First-principles data

r²SCAN run on Pd4Zn3Si in I4/mmm, tetragonal finished: shear modulus of elasticity = 30.9 GPa, elastic modulus (E) = 87.4 GPa, Poisson ratio (ν) = 0.41, crystal density = 9.74 g/cm^3, bulk modulus under hydrostatic loading = 164 GPa, universal anisotropy index A^U = 10
r²SCAN run on GdZn12 in I4/mmm finished: shear modulus of elasticity = 62.8 GPa, elastic modulus (E) = 154 GPa, Poisson ratio (ν) = 0.23, crystal density = 7.93 g/cm^3, bulk modulus under hydrostatic loading = 94.1 GPa, universal anisotropy index A^U = 0.15